Calculated properties

| Crystal | Symmetry | Case | lab value | Functional | Result |
|---|---|---|---|---|---|
| Bi2O2Te | No. 139 | +1% uniaxial strain along [001] | - | PET-MAD-S 1.6 (machine-learned potential) | energy difference ΔE with respect to the unstrained lattice 0.539 meV/atom; uniaxial stress (tension positive) 0.827 GPa |
| FrLiHgS2 | No. 119 | +1.5% shear strain between [110] and [001] | - | GGA-PBEsol | softest optical mode frequency at q = 0 (negative if unstable) 40.14 1/cm |
| CoPt3Si8 | No. 221 | - | - | SOGGA | average DOS within approximately ±0.4 eV of the Fermi level 0.184 states/eV per atom; highest zone-center phonon frequency of the computed cell 436.6 1/cm; excess enthalpy over a mechanical mixture of Fm-3m CoSi2 and Fm-3m PtSi2 -12.30 meV/atom |
| rutile GeO2 | - | - | formation enthalpy = -580.2 kJ/mol (crII, 298.15 K) | GGA-PBEsol | formation energy -1.75 eV per atom |